Formula  Symmetry  Functional  Result
triclinic CdSnSiGeO<sub>7</sub>  P1, #1  DFT (PBE)  mass density 5.180 g cm⁻³; mean nearest-neighbour distance 1.775 Å; length of lattice vector a 4.812 Å; cell length b 5.547 Å; cell length c 5.604 Å; average nearest-neighbor distance around Ge (CN = 4) 1.771 Å
cubic Ta<sub>3</sub>Mo<sub>5</sub>  Im-3m, #229  DFT-LDA  mass density 13.50 g cm⁻³; mean nearest-neighbour distance 2.733 Å; length of lattice vector a 6.313 Å; average nearest-neighbor distance around Mo (CN = 8) 2.733 Å; average nearest-neighbor distance around Ta (CN = 8) 2.733 Å
orthorhombic YInSc<sub>4</sub>Ga<sub>2</sub>N<sub>8</sub>  C222, #21  DFT (PBE)  mass density 5.585 g cm⁻³; mean nearest-neighbour distance 2.219 Å; length of lattice vector a 6.471 Å; cell length b 9.014 Å; cell length c 6.474 Å; average nearest-neighbor distance around Y (CN = 6) 2.310 Å
Ca2TiSnO6  P4/mmm  DFT (PBE)  mass density 4.519 g cm⁻³; mean nearest-neighbour distance 2.129 Å; length of lattice vector a 5.617 Å; cell length c 3.991 Å; average nearest-neighbor distance around Ca (CN = 12) 2.814 Å